Computed values

According to r2SCAN meta-GGA, Ga2YSb in P4/mmm, tetragonal has an enthalpy of formation of -0.51 eV atom⁻¹.